Calculated properties

H interstitial defect in a low-density amorphous InGaZnO4 network (5.53 g cm⁻³), number of atoms: 168, sample index: 6 by r²SCAN (remark: a learned potential made the glass; not checked against measurements; the RPA puts such levels lower in energy) → transition level below conduction band (+1/-1, between each charge's most stable site, counting only the hydride at -1) -0.87 eV, transition level below conduction band (+1/-1, between each charge's most stable site) -0.47 eV